Calculated properties

A Ta_Zr center in ZrNbW4 (F-43m) (substitution level 1/4) was studied in rev-vdW-DF2, where its density of states within about 0.4 eV of the Fermi energy equals 0.726 states/eV per atom.